Calculated properties

ωB97M-V/SMD//B3LYP-D4 run on aqueous Si-Si bond oxidation with H2O2 as the oxidant in the SiH(GeH3)(SiH3)-SiH3 cluster used to model SiGe, reactants plus 3 explicit H2O, etchant conc. 1 M, multistep oxidative route (remark: this method missed its lab check) finished: Gibbs free energy of activation ΔG‡ at 25 °C for the greatest climb from the reactants or any previously reached minimum = 134.2 kJ/mol, log10 of the reaction rate per bond in 1/s from the Eyring equation at 25 °C with 1 M etchant = -10.7, log10 of the bimolecular Eyring rate constant per bond (L mol⁻¹ s⁻¹, 25 °C, dilute limit) = -10.7
ωB97M-V/SMD//B3LYP-D4 run on aqueous cleavage of the Si-O bond of Si(CH(CH3)2)(OH)2-OSiH3 (a cluster model of a low-k film or a silane's monolayer) by acid hydrolysis with H3O⁺, associative pathway, 3 additional explicit waters, etchant concentration 1 mol/L (remark: this method missed its lab check; probably too high, as the hydronium must stay beside the bond) finished: Gibbs free energy of activation ΔG‡ at 25 °C for the greatest climb from the reactants or any previously reached minimum = 94.7 kJ/mol, log10 of the reaction rate per bond in 1/s from the Eyring equation at 25 °C with 1 M etchant = -3.8, log10 of the bimolecular Eyring rate constant per bond (L mol⁻¹ s⁻¹, 25 °C, dilute limit) = -3.8